DFT results

Rb2Li2SeS in P4mm, 1 + 1 superlattice
functional: PET-OMat-S (machine-learned potential)
V/N: 26 Å³/atom

PdFePtNi in Pmmm
functional: GGA-PBE
V/N: 14 Å³/atom

AlGaN2 in P-6m2, 3 + 3 superlattice
functional: PET-OMat-S (machine-learned potential)
V/N: 11 Å³/atom

ZnCdHg2S2Te2 in P3m1, 1/1 superlattice
functional: DFT-LDA
V/N: 27 Å³/atom